Computed values

Task: estimate the LAK result for L10 CdPt (r2SCAN structure).
Answer: ballistic-limit conductance per cross-sectional area, current crossing the (001) plane 0.753 ×10¹⁵ S/m², ballistic-limit conductance per cross-sectional area, current crossing the (100) plane 0.660 ×10¹⁵ S/m², ballistic-limit conductance per cross-sectional area, current crossing the (110) plane 0.604 ×10¹⁵ S/m², ballistic-limit conductance per cross-sectional area, current crossing the (101) plane 0.671 ×10¹⁵ S/m² and ballistic-limit conductance per cross-sectional area, current crossing the (111) plane 0.645 ×10¹⁵ S/m²